DFT results

According to OFR2, a neutral Ge vacancy (VGe) in Mg$_{3}$Rh$_{3}$Ge in R$\bar{3}$m, rhombohedral (28-site supercell) has a DOS near E$_{F}$ (about ±0.4 eV) of 0.304 states/eV per atom. At the rev-vdW-DF2 level, Ba2Hg in I4/mmm shows a DOS near E$_{F}$ (about ±0.4 eV) of 0.932 states/eV per atom. At the r²SCAN+SOC level, Si substituting for Ge (SiGe) (site 1 of 2) in Sc$_{3}$UCo$_{6}$Ge$_{2}$ in P3m1, trigonal (doped with 16.7% silicon) shows a DOS near E$_{F}$ (about ±0.4 eV) of 0.980 states/eV per atom. At the r²SCAN level, CoNi$_{4}$O$_{8}$ in C2/m, monoclinic (remark: doubtful: two programs disagree under PBEsol) shows a DOS near E$_{F}$ (about ±0.4 eV) of 0.261 states/eV per atom and an electron spin polarization in an energy window around E$_{F}$ of 55.27 %. At the HISS level, a neutral N vacancy (next to 4 In) in In2AlN2As in P3m1 (24-atom cell) shows a DOS near E$_{F}$ (about ±0.4 eV) of 0.121 states/eV per atom. According to LDA, Zn substituting for Mg (ZnMg) (site 3 of 3) in Mg$_{5}$In in C2/m, monoclinic (1 out of 45) (remark: doubtful) has a DOS near E$_{F}$ (about ±0.4 eV) of 0.397 states/eV per atom. According to r²SCAN, LiMn$_{3}$Pt$_{4}$Sn$_{4}$ in P$\bar{4}$3m, cubic has a DOS near E$_{F}$ (about ±0.4 eV) of 0.498 states/eV per atom, an electron spin polarization in an energy window around E$_{F}$ of -14.66 %, a highest spin magnetic moment among all atomic sites of 4.179 μB and a mixing enthalpy with respect to F$\bar{4}$3m LiPtSn and F$\bar{4}$3m MnPtSn of 1.918 meV per atom. At the GGA-PBEsol level, TiW$_{2}$Al$_{9}$ in Fmmm, orthorhombic shows a DOS near E$_{F}$ (about ±0.4 eV) of 0.388 states/eV per atom and a mixing enthalpy with respect to I4/mmm TiAl$_{3}$ and I4/mmm WAl$_{3}$ of -34.55 meV per atom. At the OFR2 level, W substituting for Al in MnAl in Pm-3m (25% W) shows a DOS near E$_{F}$ (about ±0.4 eV) of 0.680 states/eV per atom, an electron spin polarization in an energy window around E$_{F}$ of -87.60 %, a total spin magnetic moment of the cell of 5 μB and a highest spin magnetic moment among all atomic sites of 1.374 μB. According to GGA-PBEsol, Li substituting for Ag (LiAg) (site 1 of 3) in Ag$_{5}$Cu$_{4}$ in R3, rhombohedral (1 out of 20) has a DOS near E$_{F}$ (about ±0.4 eV) of 0.286 states/eV per atom. According to GGA-PBEsol, ZrTi$_{2}$MoGe$_{2}$ in P4mm, tetragonal has a DOS near E$_{F}$ (about ±0.4 eV) of 0.667 states/eV per atom, an isotropic shear modulus μ (Hill approximation) of 70.39 GPa, an E$_{VRH}$ of 184.1 GPa, an elastic stiffness constant C$_{11}$ of 214.2 GPa, an elastic stiffness constant C$_{12}$ of 152.9 GPa and an elastic stiffness constant C$_{13}$ of 99.71 GPa. According to HSE, C substituting for N (CN) (site 1 of 8) in ordered Zr$_{0.5}$Ti$_{0.5}$N in P4mm, tetragonal (doped with 6.25% carbon) has a DOS near E$_{F}$ (about ±0.4 eV) of 0.309 states/eV per atom. At the LDA level, a neutral Ta-on-Pt antisite defect ($\mathrm{Ta_{Pt}}$) (next to 8 Pt and 4 V) in TaVPt$_{6}$ in P4/mmm, tetragonal (32-site supercell) shows a DOS near E$_{F}$ (about ±0.4 eV) of 0.925 states/eV per atom, an electron spin polarization in an energy window around E$_{F}$ of 45.05 %, a total spin magnetic moment of the cell of 7.183 μB and a highest spin magnetic moment among all atomic sites of 1.512 μB. At the HSE12s level, Zr substituting for Ti (ZrTi) (14-fold site) in Ti$_{6}$Ga$_{2}$C in P$\bar{6}$2m, hexagonal (1 out of 18) shows a DOS near E$_{F}$ (about ±0.4 eV) of 0.499 states/eV per atom. At the SCAN+rVV10 level, a sheet of Sn3Se4 shows a DOS near E$_{F}$ (about ±0.4 eV) of 0.425 states/eV per atom. At the vdW-DF-C09 level, CrPd2Au in P4/mmm shows a DOS near E$_{F}$ (about ±0.4 eV) of 0.968 states/eV per atom, an electron spin polarization in an energy window around E$_{F}$ of 68.57 % and a highest spin magnetic moment among all atomic sites of 3.403 μB. At the r²SCAN+SOC level, MgYAu$_{2}$Zn$_{2}$ in P$\bar{3}$m1, trigonal shows a DOS near E$_{F}$ (about ±0.4 eV) of 0.435 states/eV per atom. At the GGA-PBEsol level, P substituting for vanadium ($\mathrm{P_{V}}$) in VSe in P6$_{3}$/mmc, hexagonal (1 out of 18) (remark: not the ground state) shows a DOS near E$_{F}$ (about ±0.4 eV) of 0.951 states/eV per atom, an electron spin polarization in an energy window around E$_{F}$ of 42.21 %, a total spin magnetic moment of the cell of 34.3 μB and a highest spin magnetic moment among all atomic sites of 1.901 μB. At the BEEF-vdW level, a neutral Cl interstitial in Cu3AsS4 in P-43m (32-atom cell) shows a DOS near E$_{F}$ (about ±0.4 eV) of 0.341 states/eV per atom. According to GGA-PBEsol, a neutral Cu-on-Cr antisite defect (CuCr) in CuInCrS$_{4}$ in Imma, orthorhombic (28-site supercell) has a DOS near E$_{F}$ (about ±0.4 eV) of 0.615 states/eV per atom, an electron spin polarization in an energy window around E$_{F}$ of 32.76 %, a total spin magnetic moment of the cell of 6.099 μB and a highest spin magnetic moment among all atomic sites of 2.466 μB. According to r²SCAN+SOC, Sb substituting for Ge (site 2 of 2) in Y8Ge5S in I-4 (1 in 10) (remark: doubtful: the cells may differ in a second way, such as a distortion that only some of them made, so their differences needn't come from the stated change) has a DOS near E$_{F}$ (about ±0.4 eV) of 0.655 states/eV per atom. At the GGA-PBEsol level, Al substituting for Zn (AlZn) in BaZnIn$_{3}$ in I4mm, tetragonal (1 out of 5) shows a DOS near E$_{F}$ (about ±0.4 eV) of 0.340 states/eV per atom. At the WC level, Pb substituting for Mo (PbMo) (next to 8 Ge and 2 Si) in MoGeSi in P4/mmm, tetragonal (1 out of 8) shows a DOS near E$_{F}$ (about ±0.4 eV) of 0.355 states/eV per atom. At the GGA-PBEsol level, ordered Zr$_{0.25}$Ti$_{0.75}$FeH in Fmm2, orthorhombic shows a DOS near E$_{F}$ (about ±0.4 eV) of 0.645 states/eV per atom, an isotropic shear modulus μ (Hill approximation) of 77.07 GPa, an E$_{VRH}$ of 203.9 GPa, a frequency of the highest optical mode at Γ in the computed cell of 1330 cm-1, a mixing enthalpy with respect to Pmma TiFeH and Pmma ZrFeH of 23.25 meV per atom and a Poisson's ratio (Hill) of 0.323. At the vdW-DF2 level, VMo6 in C2/m shows a DOS near E$_{F}$ (about ±0.4 eV) of 0.621 states/eV per atom. According to optB88-vdW, W substituting for Mo (WMo) in Nb$_{2}$Mo$_{2}$AlC$_{3}$ in P6$_{3}$/mmc, hexagonal (doped with 25% tungsten) has a DOS near E$_{F}$ (about ±0.4 eV) of 0.487 states/eV per atom. At the r²SCAN+D3(BJ) level, S substituting for O (SO) (site 1 of 3) in LiBa$_{5}$Nb$_{4}$O$_{15}$ in R$\bar{3}$m, rhombohedral (1 out of 15) shows a DOS near E$_{F}$ (about ±0.4 eV) of 0.146 states/eV per atom. According to r²SCAN+SOC, Zn substituting for In (ZnIn) (site 1 of 3) in CoIn$_{6}$ in P4/mmm, tetragonal (1 out of 24) has a DOS near E$_{F}$ (about ±0.4 eV) of 0.547 states/eV per atom. According to r²SCAN+rVV10, Nb$_{4}$AlC$_{3}$ MAX phase has a DOS near E$_{F}$ (about ±0.4 eV) of 0.306 states/eV per atom. At the HSE level, a neutral Mg-on-La antisite defect (MgLa) in MgLaRh$_{4}$ in F$\bar{4}$3m, cubic (24-site supercell) shows a DOS near E$_{F}$ (about ±0.4 eV) of 0.583 states/eV per atom. At the r²SCAN level, Sc substituting for Zr (ScZr) in ZrIrGa$_{2}$ in Cmcm, orthorhombic (1 out of 8) shows a DOS near E$_{F}$ (about ±0.4 eV) of 0.455 states/eV per atom. According to r²SCAN+rVV10+SOC, Sn$_{2}$Si$_{7}$C in R3m, rhombohedral has a DOS near E$_{F}$ (about ±0.4 eV) of 0.106 states/eV per atom.